r2SCAN+rVV10//rev-vdW-DF2 predicts that NH3(ads) → NH2(ads) + H(ads) on Mo(110) at a PhEt precoverage of 1.1 nm⁻² (1.75 nm² cell, PhEt: ethylbenzene) (remark: not checked against measurements) has a reaction energy relative to isolated adsorbed species, without coadsorbate interactions of -0.97 eV. r2SCAN gives an In atom (bonded to 6 O at 2.04 to 2.62 Å) in a-InGaZnO (In:Ga:Zn = 2:2:1) (defect-free, quenched sample 6) (remark: such values missed their lab check, which had only other elements; a learned potential made the glass) a ¹¹⁵In NMR quadrupolar coupling parameter C_Q of 250 MHz and an EFG asymmetry parameter η of 0.57. r2SCAN+rVV10 gives the ligand transfer F* + Ga(CH3)3 → CH3* + GaF(CH3)2, which hands CH3 to a top Al atom (originally bonded to 3 O and 3 F) on surface-fluorinated α-Al2O3(0001), 15.3 F nm⁻² (1.37 nm² cell) (remark: not checked against measurements) an E_ads of the reactant prior to reaction (more negative = stronger binding) of -0.40 eV. r2SCAN gives a Ga atom (bonded to 4 O; 3.48 Å from the defect) at an O vacancy (charge +2; the missing O was bonded to 1 In and 2 Ga; nearest metals Ga at 2.3 Å, Ga at 2.4 Å, In at 2.4 Å, Ga at 3.1 Å and Ga at 3.1 Å) in a-InGaO (In:Ga = 2:1) (remark: not checked against measurements; a learned potential made the glass; the structure isn't a minimum in HSE06; includes a lasting rearrangement of the glass; without the cell's charged background, about 0.2 eV higher per unit of positive charge; with the core hole its sign may differ) a Ga 1s binding energy shift in the initial-state approximation, relative to the Ga mean in the pristine film of 0.58 eV and a Ga 1s binding energy shift without final-state effects, relative to the same atom in the absence of the defect of 0.09 eV. ωB97M-V//ωB97X-D3(BJ) predicts that the gas-phase dissociative electron attachment e⁻ + Se(iPr)Cl → Se(iPr) + Cl⁻ (remark: not checked against measurements) has a thermochemical threshold at 0 K of -0.88 eV. RPBE ΔSCF on r2SCAN+rVV10 geometries predicts that an O atom (in ClMoO2; bonded to Mo, and to Si and Ti of the surface) of reacted MoO2Cl2 (split into ClMoO2 (on Si and Ti) and Cl (on Ti)) on clean C54 TiSi2(001) surface (coverage 0.64 per nm²) (remark: not checked against measurements; the thin slab distorts; the surface is metastable, as it has a lower form; other products may be lower) has an O 1s BE shift (after adding the work function of the surface without adsorbates, reference: O attached to Mo in MoO2Cl2 vapor) of -4.08 eV. HISS gives substitutional cobalt on the zirconium site in m-zirconium dioxide (net spin 5 μB at charge 0 and 4 μB at charge -1) (remark: such values missed their lab check) an emission linewidth at 0 K for electron capture by the 0 charge state of 0.57 eV. ωB97M-V//ωB97X-D3(BJ) predicts that the gas-phase dissociative ionization e⁻ + SiMe2Et → SiMeEt + CH3⁺ + 2 e⁻ (remark: not checked against measurements) has a thermochemical threshold at 0 K of 12.30 eV. B2GP-PLYP-D3(BJ)//ωB97X-D3(BJ) gives ion-pair production in the gas phase (e + ZrClBr2 → ZrBr2⁺ + Cl⁻ + e) (remark: not checked against measurements) a thermochemical threshold at 0 K of 8.87 eV. r2SCAN on PBEsol geometries predicts that randomly located nitrogen vacancy defects (V_N) in Ta2N (ditantalum nitride) (P-3m1, no. 164) (3.0 per 100 lattice sites, or 9% of the N sites) has an approximate Ta share of the projected DOS at the Fermi level of 96 % and an approximate N share of the projected DOS at the Fermi level of 4 %. r2SCAN on PBEsol geometries predicts that the amorphous phase of Sc80Al20 (melt-quenched) (remark: a learned potential made the glass) has an approximate Sc contribution to the projected density of states at the Fermi level of 98 % and an approximate Al contribution to the projected density of states at the Fermi level of 2 %. r2SCAN predicts that the 12 non-hydroxyl O atoms (those within 4 Å of the defect) at interstitial H (charge +1; as a hydroxyl; nearest metals Zn at 2.2 Å, Zn at 2.4 Å, Zn at 2.5 Å, Ga at 2.5 Å and In at 2.7 Å) in a-InGaZnO (In:Ga:Zn = 1:1:2) (remark: not checked against measurements; a learned potential made the glass; without the cell's charged background, about 0.2 eV higher per unit of positive charge) has an average O 1s XPS binding-energy shift (initial-state approximation, referenced to the same atoms without the defect) of 0.19 eV. optB88-vdW//rev-vdW-DF2 predicts that B2* → 2 B* on Co/Si-terminated CoSi(100) (remark: the same calculation in rev-vdW-DF2 missed its lab check; the surface itself rearranges; the saddle has no imaginary mode on a rigid slab; a lower path, on which other bonds change too, may exist; the barrier may be far too high, as the path may not begin at the reactant's lowest pose) has an activation energy from the adsorbed reactant of 2.13 eV. r2SCAN+rVV10 gives a parallel bilayer of H-WTe2 on H-MoTe2 with its upper layer shifted 5/12 of the cell's long diagonal from AbA AbA stacking (sites lettered from the bottom, anions in capitals, strained to a common lattice, AbA BcB is at 1/3) (remark: not checked against measurements) a relative energy with respect to AbA BcB stacking of 9.97 meV per unit cell, an interlayer separation measured between the facing planes of atoms of 3.659 Å and an out-of-plane potential difference (top minus bottom, in vacuum) of 1.2 mV. r2SCAN on HSE06 geometries predicts that the hafnium-vacancy pair (Hf_{In}–V_{In}) in InGaZnO4 (IGZO) (P2/m, no. 10) (Ga and Zn ordered in rows, charge -1, spin 1/2, on the In site with 6 O at a mean 2.19 Å and the In site with 6 O at a mean 2.19 Å, about C1 symmetry, nucleus: Zn with 5 O at 1.97 to 2.20 Å, 2.02 Å from the atom with the most spin) (remark: the isotropic part lacks core polarization) has an a_iso(⁶⁷Zn) of -26.7 MHz and a b(⁶⁷Zn) (hyperfine convention A∥ = a + 2b) of 4.05 MHz. r2SCAN predicts that an O atom (bonded to 3 Ga; 3.10 Å from the defect) at an O vacancy (charge 0; the missing O was bonded to 3 Ga; nearest metals Ga at 1.5 Å, Ga at 1.7 Å, Ga at 2.2 Å, Ga at 3.3 Å and Ga at 3.5 Å) in Ga2O3 in the amorphous phase (remark: such values missed their lab check; a learned potential made the glass) has a ¹⁷O C_Q of 5.79 MHz and an EFG asymmetry parameter η of 0.77.